DFT results

Q: What does r2SCAN+rVV10 give for BaAl2Te4 (P4/nbm)?
A: The E_form is -1.06 eV per atom.

Task: estimate the r2SCAN+rVV10 result for InSn16(BF4)7F28 (Cm).
Answer: V/N 15.3 A^3/atom

Task: estimate the r2SCAN meta-GGA result for a Cr5Si(131) slab (Cmmm, No. 65) (NSP calculation).
Answer: surface energy 3.19 J/m2

Task: estimate the r2SCAN meta-GGA result for AlGa7Mg8Ag16F56 (C2/m, No. 12).
Answer: net magnetic moment μ 0.00 Bohr magnetons per atom

Q: What does r2SCAN meta-GGA give for SnLaO (Cmcm, No. 63)?
A: The density ρ is 6.29 g/cm3, the formation energy with respect to competing phases is 46 meV atom⁻¹, the cohesive energy of the solid is 5.66 eV per atom and the N(EF) is 0.18 per eV per atom.

Q: What does derived from a search for surface states (r2SCAN) give for Ba2SrUO6 (Fm-3m) (remark: a learned potential puts a cut that couldn't be used 0.10 J/m² lower; the crystal distorts in a learned potential)?
A: The surface-to-bulk band gap ratio (semilocal DFT) is 68 %.

Q: What does r2SCAN+rVV10 give for ZnCu2GeTe2Se2 (C2, No. 5)?
A: The V/N is 24.1 A^3/atom.

Q: What does r2SCAN meta-GGA give for a Pd2Te(011) slab (Pnma, No. 62)?
A: The vacuum work function is 4.61 eV.

Q: What does r2SCAN+rVV10 give for InAgSe2 (R-3m, No. 166)?
A: The density ρ is 7.13 g/cm3, the formation energy with respect to competing phases is 23 meV atom⁻¹, the cohesive energy of the solid is 3.28 eV per atom and the N(EF) is 0.17 per eV per atom.
Experimentally, InAgSe2 (I-42d) has a cohesive energy of 3.122 eV per atom (heat of atomization). Experimentally, InAgSe2 (chalcopyrite, I-42d) has a density of 5.81 g/cm³ (X-ray).

Task: estimate the r2SCAN meta-GGA result for the (321) surface of Hf2Si (I4/mcm).
Answer: surface energy 2.47 J/m2

Task: estimate the r2SCAN+U (on a learned potential's structures, which DFT didn't relax again where its forces were small, with any size correction from that potential's own relaxations) result for fergusonite LaNbO4 (C2/c).
Answer: lowest energy barrier for long-range migration of interstitial H 0.553 eV

Task: estimate the r2SCAN meta-GGA result for a Ga24RhNb7(112) slab (P4/mmm, No. 123).
Answer: surface energy 1.25 J/m2